DFT results

Task: estimate the ωB97M(2)//PBE0-D3(BJ) result for gaseous [NiBr2]2 (remark: a ground state's spin is unsure).
Answer: energy of the quintet relative to the singlet 3.2 kJ/mol